Computed values

crystal	space group	theory	result
Sr₂Au₂Ga	C2/c, No. 15	DFT-r2SCAN	mean Bader charge (Sr) 1.35 e; mean Bader charge (Au) -1.19 e; mean Bader charge (Ga) -0.32 e
RhGe (rhodium monogermanide)	Pnma, No. 62	DFT-r2SCAN	mean Bader charge (Rh) -0.42 e; mean Bader charge (Ge) 0.42 e
LiCuZrTe₃	C2/m, No. 12	r²SCAN+rVV10	mean Bader charge (Li) 0.88 e; mean Bader charge (Cu) 0.11 e; mean Bader charge (Zr) 1.75 e; mean Bader charge (Te) -0.91 e
Cs₂CuF₅	P4/mmm, No. 123	DFT-r2SCAN	mean Bader charge (Cs) 0.93 e; mean Bader charge (Cu) 1.73 e; mean Bader charge (F) -0.72 e
TiTeO3F2	P21/m	r²SCAN+rVV10	mean Bader charge (Ti) 2.45 e; mean Bader charge (Te) 2.54 e; mean Bader charge (O) -1.19 e; mean Bader charge (F) -0.72 e
BaBiF₇	Pa-3, No. 205	DFT-r2SCAN	mean Bader charge (Ba) 1.79 e; mean Bader charge (Bi) 3.02 e; mean Bader charge (F) -0.69 e
Ti₂Au₃Zn	P-3m1, No. 164	DFT-r2SCAN	mean Bader charge (Ti) 1.44 e; mean Bader charge (Au) -1.12 e; mean Bader charge (Zn) 0.49 e
Ti₂Pt₂SnGe	Pm, No. 6	DFT-r2SCAN	mean Bader charge (Ti) 1.56 e; mean Bader charge (Pt) -1.77 e; mean Bader charge (Sn) 0.33 e; mean Bader charge (Ge) 0.08 e
ordered TaW₀.₂Mo₀.₈	P4/mmm, No. 123	DFT-r2SCAN	mean Bader charge (Ta) 0.59 e; mean Bader charge (W) -0.73 e; mean Bader charge (Mo) -0.56 e
Li₃FeN₂ (lithium nitridoferrate(III))	Ibam, No. 72	DFT-r2SCAN	mean Bader charge (Li) 0.86 e; mean Bader charge (Fe) 1.14 e; mean Bader charge (N) -1.86 e
ScHf4Al	C2/m	DFT-r2SCAN	mean Bader charge (Sc) 1.20 e; mean Bader charge (Hf) -0.07 e; mean Bader charge (Al) -0.93 e
Sc₅Al₃	I4/mmm, No. 139	DFT-r2SCAN	mean Bader charge (Sc) 1.07 e; mean Bader charge (Al) -1.79 e
LaYGa2Al2	P-3m1	DFT-r2SCAN	mean Bader charge (La) 1.40 e; mean Bader charge (Y) 1.62 e; mean Bader charge (Ga) -2.18 e; mean Bader charge (Al) 0.67 e
C₈H₃Cl₂CuNO₄	P2₁/c, No. 14	r²SCAN+rVV10	mean Bader charge (Cu) 1.28 e; mean Bader charge (C) 0.59 e; mean Bader charge (O) -1.15 e; mean Bader charge (N) -1.39 e; mean Bader charge (H) 0.13 e; mean Bader charge (Cl) -0.20 e
Ba₂AlBi₂	Ibam, No. 72	r²SCAN+rVV10	mean Bader charge (Ba) 1.23 e; mean Bader charge (Al) 0.66 e; mean Bader charge (Bi) -1.56 e
BaPt2SnAs	P21/m	DFT-r2SCAN	mean Bader charge (Ba) 1.33 e; mean Bader charge (Pt) -0.89 e; mean Bader charge (Sn) 0.55 e; mean Bader charge (As) -0.10 e
HgB₁₂H₁₂	C2/c, No. 15	DFT-r2SCAN	mean Bader charge (Hg) 0.87 e; mean Bader charge (B) 0.51 e; mean Bader charge (H) -0.58 e
C₁₄H₆N₄O₇	P2₁, No. 4	r²SCAN+rVV10	mean Bader charge (C) 0.28 e; mean Bader charge (H) 0.11 e; mean Bader charge (O) -0.63 e; mean Bader charge (N) -0.03 e
NbAu₄Zn	P4/mmm, No. 123	DFT-r2SCAN	mean Bader charge (Nb) 1.19 e; mean Bader charge (Au) -0.46 e; mean Bader charge (Zn) 0.65 e
Na₄P₂S₆ (sodium hexathiohypodiphosphate)	C2/m, No. 12	DFT-r2SCAN	mean Bader charge (Na) 0.87 e; mean Bader charge (P) 1.37 e; mean Bader charge (S) -1.03 e
NaAuGeTe₃	P2₁/m, No. 11	r²SCAN+rVV10	mean Bader charge (Na) 0.85 e; mean Bader charge (Au) -0.27 e; mean Bader charge (Ge) 0.33 e; mean Bader charge (Te) -0.31 e
La₂PdAgZn₄	Amm2, No. 38	DFT-r2SCAN	mean Bader charge (La) 1.40 e; mean Bader charge (Pd) -1.03 e; mean Bader charge (Ag) -0.79 e; mean Bader charge (Zn) -0.25 e
MgInBr3	Pnma	r²SCAN+rVV10	mean Bader charge (Mg) 1.71 e; mean Bader charge (In) 0.74 e; mean Bader charge (Br) -0.82 e
TlMoHCl₆	P1, No. 1	r²SCAN+U+rVV10	mean Bader charge (Tl) 0.81 e; mean Bader charge (Mo) 1.99 e; mean Bader charge (H) 0.41 e; mean Bader charge (Cl) -0.53 e